Calculated properties

formula & space group & system & functional & V/N [A^3/atom] \\
\hline
AgSn2InTe4 & P2/m & -1.5% biaxial strain in the (100) plane & DFT (r2SCAN) & 29 \\
Fe5Ga2Pb & I4/mmm & - & DFT (PBEsol) & 13 \\